According to r2SCAN+rVV10 with HSE06 band edges, Pm-3m RbHgF3(100) on Fm-3m BaSe(100) has a valence offset (film less substrate) of -1.56 eV and a conduction offset (film less substrate) of -2.00 eV.
According to r2SCAN+rVV10 with HSE06 band edges, I-42d ZnGeP2(110) on Fm-3m KBr(110) has a valence offset (film less substrate) of 2.33 eV and a conduction offset (film less substrate) of -1.32 eV.
According to r2SCAN+rVV10 with HSE06 band edges, ZnTiO3(0001) [R-3] on Ca2ZnN2(001) [I4/mmm] has a valence offset (film less substrate) of -3.78 eV and a conduction offset (film less substrate) of -0.619 eV.
At the r2SCAN+rVV10 with HSE06 band edges level, GaN(0001)A [P63mc] on MoSe2(0001) [P63/mmc] shows a valence offset (film less substrate) of -0.391 eV and a conduction offset (film less substrate) of 1.41 eV.
At the r2SCAN+rVV10 with HSE06 band edges level, P21/c SrNb2O6(010) on I-42d CuInS2(110) shows a valence offset (film less substrate) of -3.17 eV and a conduction offset (film less substrate) of 0.148 eV.
According to r2SCAN+rVV10 with HSE06 band edges, AgInSe2(110) [I-42d] on WSe2(0001) [P63/mmc] has a valence offset (film less substrate) of -0.701 eV and a conduction offset (film less substrate) of -1.23 eV.
According to r2SCAN+rVV10 with HSE06 band edges, GaPO4(0001) [P3121] on MgPdF6(0001) [R-3] has a valence offset (film less substrate) of 2.40 eV and a conduction offset (film less substrate) of 4.88 eV.
According to r2SCAN+rVV10 with HSE06 band edges, MoS2(0001) [P63/mmc] on MgSiN2(010) [Pna21] has a valence offset (film less substrate) of 0.792 eV and a conduction offset (film less substrate) of -3.35 eV.
According to r2SCAN+rVV10 with HSE06 band edges, Gd2O3(110) [Ia-3] on ZnS(110) [F-43m] (remark: 4f levels left out) has a valence offset (film less substrate) of -1.56 eV and a conduction offset (film less substrate) of 0.429 eV.
According to r2SCAN+rVV10 with HSE06 band edges, I4/mmm Th2N2Te(101) on Fm-3m NaCl(100), fit 2 has a valence offset (film less substrate) of 3.76 eV and a conduction offset (film less substrate) of -0.881 eV.
At the r2SCAN+rVV10 with HSE06 band edges level, CaNb2O6(100) [Pbcn] on TiO2(112) [I41/amd], lattice match 2 shows a valence offset (film less substrate) of 2.63 eV and a conduction offset (film less substrate) of 4.32 eV.
When the interface of SiC with GaN is measured, the valence band offset is 1.02 eV (in size, on 6H-SiC, type-II) and the conduction band offset is 0.62 eV (in size, on 6H-SiC, type-II). At the r2SCAN+rVV10 with HSE06 band edges level, F-43m SiC(111)B on P63mc GaN(0001)A, fit 2 shows a valence offset (film less substrate) of -0.0271 eV and a conduction offset (film less substrate) of -1.00 eV.
According to r2SCAN+rVV10 with HSE06 band edges, TiPtSn(110) [F-43m] on InP(110) [F-43m] has a valence offset (film less substrate) of 1.19 eV and a conduction offset (film less substrate) of 1.01 eV.
According to r2SCAN+rVV10 with HSE06 band edges, Pb3O4(100) [Pbam] on SnO2(110) [P42/mnm] has a valence offset (film less substrate) of 1.80 eV and a conduction offset (film less substrate) of 0.691 eV.
At the r2SCAN+rVV10 with HSE06 band edges level, MoTe2(0001) [P63/mmc] on LaYO3(110) [Pnma] shows a valence offset (film less substrate) of 0.995 eV and a conduction offset (film less substrate) of -4.15 eV.
At the r2SCAN+rVV10 with HSE06 band edges level, RbLaO2(0001) [R-3m] on WS2(0001) [P63/mmc] shows a valence offset (film less substrate) of 0.513 eV and a conduction offset (film less substrate) of 3.75 eV.
At the r2SCAN+rVV10 with HSE06 band edges level, HfO2(010) [Pbca] on HfZrO4(001) [P-1] [baddeleyite (001)] shows a valence offset (film less substrate) of -0.497 eV and a conduction offset (film less substrate) of 0.144 eV.
According to r2SCAN+rVV10 with HSE06 band edges, GaN(10-10) [P63mc] on Cu3PSe4(110) [Pmn21] has a valence offset (film less substrate) of -1.45 eV and a conduction offset (film less substrate) of 0.675 eV.
According to r2SCAN+rVV10 with HSE06 band edges, MgS(100) [Fm-3m] on GaN(10-10) [P63mc] has a valence offset (film less substrate) of 0.0511 eV and a conduction offset (film less substrate) of 0.686 eV.
At the r2SCAN+rVV10 with HSE06 band edges level, NaErS2(0001) [R-3m] on Ag2BaS2(10-11) [P-3m1], lattice match 2 (remark: 4f levels left out) shows a valence offset (film less substrate) of -0.506 eV and a conduction offset (film less substrate) of 0.646 eV.
According to r2SCAN+rVV10 with HSE06 band edges, TbN(100) [Fm-3m] on GeS(001) [Pnma] (remark: 4f levels left out) has a valence offset (film less substrate) of -0.667 eV and a conduction offset (film less substrate) of -1.63 eV.
According to r2SCAN+rVV10 with HSE06 band edges, Fm-3m CaF2(111) on Fm-3m BaO(100) has a valence offset (film less substrate) of -5.51 eV and a conduction offset (film less substrate) of 0.758 eV.
At the r2SCAN+rVV10 with HSE06 band edges level, AlSb(110) [F-43m] on MgSc2S4(110) [Fd-3m] shows a valence offset (film less substrate) of 2.20 eV and a conduction offset (film less substrate) of 1.14 eV.
According to r2SCAN+rVV10 with HSE06 band edges, Pbam PbZrO3(011) on I4/mmm Bi2O2Te(112) has a valence offset (film less substrate) of -1.82 eV and a conduction offset (film less substrate) of 1.51 eV.
According to r2SCAN+rVV10 with HSE06 band edges, InGaSb2(001) [P-4m2] [zincblende (100)] on PbTiO3(100) [P4mm] has a valence offset (film less substrate) of 2.68 eV and a conduction offset (film less substrate) of -0.0688 eV.
According to r2SCAN+rVV10 with HSE06 band edges, InGaP2(100) [P-4m2] [zincblende (110)] on BaSnO3(100) [Pm-3m], lattice match 2 has a valence offset (film less substrate) of 2.21 eV and a conduction offset (film less substrate) of 1.41 eV.
At the r2SCAN+rVV10 with HSE06 band edges level, Bi2Ti4O11(100) [C2/c] on GaP(100) [F-43m] shows a valence offset (film less substrate) of -2.67 eV and a conduction offset (film less substrate) of -1.33 eV.
According to r2SCAN+rVV10 with HSE06 band edges, P63mc InN(0001)A on Fm-3m HfO2(111) has a valence offset (film less substrate) of 2.66 eV and a conduction offset (film less substrate) of -2.09 eV.
At the r2SCAN+rVV10 with HSE06 band edges level, In6S7(001) [P21/m] on TlSbTe2(0001) [R-3m] shows a valence offset (film less substrate) of -0.757 eV and a conduction offset (film less substrate) of -0.163 eV.
According to r2SCAN+rVV10 with HSE06 band edges, VFeSb(110) [F-43m] on Cu2O(110) [Pn-3m] has a valence offset (film less substrate) of 0.440 eV and a conduction offset (film less substrate) of -0.0670 eV.
At the r2SCAN+rVV10 with HSE06 band edges level, K3OI(100) [Pm-3m] on Cu2ZnSnS4(100) [I-4] shows a valence offset (film less substrate) of -1.16 eV and a conduction offset (film less substrate) of -0.130 eV.
At the r2SCAN+rVV10 with HSE06 band edges level, BiCuS2(001) [Pnma] on CaCd2P2(0001) [P-3m1] shows a valence offset (film less substrate) of -1.03 eV and a conduction offset (film less substrate) of -1.44 eV.